Simulation summary

crystal & space group & functional & remark & excess enthalpy over a mechanical mixture of P-4m2 GaAlSb$_{2}$ and P-4m2 GaAlAs$_{2}$ [meV per atom] \\
\hline
AlGaSbAs & I2$_{1}$2$_{1}$2$_{1}$, #24 & r²SCAN & doubtful: it includes the strain energy of another functional's geometry & 18.22 \\